With HSE06, we obtain for a neutral vacancy on the Te sublattice (site 2 of 2) in ordered LaTe0.75S0.25 (space group R-3m) (32 atoms per supercell) a density of states within about 0.4 eV of the Fermi energy of 0.479 states/eV per atom. With HSE06, we obtain for a neutral native As interstitial in As3Cd2CsMg2 (space group Pmmm) (32 atoms per supercell) (remark: doubtful) a M_tot per cell of 0.000 μ_B and a largest single-site spin moment (m_max) of 0.000 μ_B. With HSE06+D3, we obtain for a two-dimensional (2D) nanosheet of HfS6Zr2 (space group P-31m) (2-layer) an electron affinity (EA) of 5.07 eV. With PBEsol, we obtain for the IO2PbSb(100) surface (space group Cmcm) (8.6 Å thin film) a surface energy per unit area of 0.51 J m-2.